Crystal & Symmetry & System & Method & Remark & Result \\
\hline
Mo(PF3)2 on Si-terminated Mo5Si3(110) & - & - & rev-vdW-DF2 & this method missed its lab check & formation energy (against Mo(s), HF(g), PH3(g) and H2(g)) -4.33 eV \\
step in which adsorbed CH3C(O)CHC(CH2)O and adsorbed O react to give adsorbed CH2C(O)CHC(CH2)O and adsorbed OH on Ir(100) & - & - & r²SCAN+rVV10//rev-vdW-DF2 & the same calculation in rev-vdW-DF2 missed its lab check & activation barrier from the separately adsorbed reactants 0.98 eV \\
wurtzite GaN & #186 & ruthenium-on-gallium substitution (Ru(Ga)), charge -1, spin 2, about Cs symmetry, nucleus: Ga with 4 N at 1.91 to 1.96 Å, 3.22 Å from the atom with the most spin, mean of 4 alike & DD-PBE0 on HSE06 geometries & the ground state is unsure; the isotropic part lacks core polarization & isotropic ⁶⁹Ga hyperfine coupling a 13.8 MHz; axial ⁶⁹Ga hyperfine coupling b (A∥ = a + 2b) 0.91 MHz \\
wurtzite GaN with 16.7% Zn and 16.7% Si on the cation sublattice & - & (0001) film at -2% biaxial strain, one quasi-random Ga32Zn8Si8N48 cell, uniform polarization reversal through the layered hexagonal structure & PBEsol & the same calculation in r2SCAN+rVV10 missed its lab check; real films switch at far lower fields & intrinsic coercive field from the path's steepest slope (forward) 52.3 MV/cm; intrinsic coercive field from the path's steepest slope (backward) 54.1 MV/cm \\
NbC & #225 & interstitial magnesium diffusion & RPBE on r²SCAN geometries & not checked against measurements; the ideal crystal is unstable in this method & migration barrier (in all three dimensions) 1.47 eV; solution energy at the highest saddle (against bulk Mg) 10.00 eV \\
SiH3N(CH3)2 adsorbed on Si-terminated IrSi(011) (axes b < a < c) precovered with 3.8 N(CH3)2 per nm² & - & 1.57 nm² cell & RPBE//rev-vdW-DF2 & the same calculation in rev-vdW-DF2 missed its lab check on clean surfaces; the layer rearranges into a higher form than its reference, and a lower one may exist; it may split as it lands & adsorption energy (negative if bound) 1.67 eV \\
the aqueous cleavage of the Si-Ge bond of SiH(GeH3)2-GeH3 (a cluster model of SiGe) by HF2⁻ with NH4⁺ & - & 3 further explicit waters, etchant at 1 mol/L, its parts already together, associative path & PBE0-D3(BJ)/SMD//B3LYP-D4 & this method missed its lab check & Gibbs energy of the reactant complex relative to the separated reactants (25 °C) 24.1 kJ/mol; Gibbs energy of the first transition state relative to the separated reactants (Si-F forms and 2 H transfers, 25 °C) 76.1 kJ/mol; Gibbs energy of the first intermediate relative to the separated reactants (adduct, 25 °C) 67.9 kJ/mol; Gibbs energy of the second intermediate relative to the separated reactants (with the bond broken and a new group on the center, 25 °C) 100.7 kJ/mol; Gibbs energy of the third transition state relative to the separated reactants (H transfer, 25 °C) 104.3 kJ/mol; Gibbs energy of the product complex relative to the separated reactants (25 °C) -8.4 kJ/mol \\
Ni transport along the coincidence interface of Rh(111) with β-Si3N4(0001) & - & matched at 25:3 surface cells, rotated by 30°, Si3N4 strained by 2% and 2% & RPBE & the same calculation in r2SCAN missed its lab check; an idealized interface & activation energy including any defect formation (along [-101]) 2.51 eV; activation energy including any defect formation (along [1-21]) 2.51 eV; activation energy in the easiest direction minus the bulk's -0.69 eV; activation energy in the easiest direction minus the bulk's, plus the segregation energy -0.99 eV \\
Sn/WC(0001) (W-terminated, clean), single adatom & - & - & RPBE & the same calculation in r2SCAN+rVV10 missed its lab check on barriers & hopping diffusion barrier in the easiest direction 0.210 eV \\
a single In adatom at a B step (with a triangular microfacet) of Pt(111) & - & - & RPBE & the same calculation in r2SCAN+rVV10 missed its lab check on barriers; the program warned about an electronic state & hopping barrier on the upper terrace 0.087 eV; barrier for descending the step by a hop, from its upper edge 0.178 eV; Ehrlich-Schwoebel barrier by a hop (descent saddle less terrace saddle) 0.156 eV; barrier for descending the step by exchange, from its upper edge 0.822 eV; Ehrlich-Schwoebel barrier by exchange (descent saddle less terrace saddle) 0.799 eV \\
β-Si3N4(0001) functionalized with NH2 at 6.0/nm² and NH at 6.0/nm² & - & band of the twist of CH2 bonded to two C (mixed with the bend of NH bonded to two Si; the lower in wavenumber of 2 such; one mode per cell) at the reacting site after the step Ru(chd)(CO)3 → Ru(chd)(CO)2* + CO (chd = 1,3-cyclohexadiene), 1.5 nm² cell & PBEsol & not checked against measurements; the product may have lower forms & infrared intensity (per cell, field normal to the surface) 1.7 km/mol \\
Nb substituting for W next to C substituting for S in free-standing single-layer 2H-WS2 & - & - & dielectric-dependent range-separated hybrid r²SCAN & - & most stable charge with Fermi level in mid gap -1 e; highest stable charge 1 e; lowest stable charge -2 e \\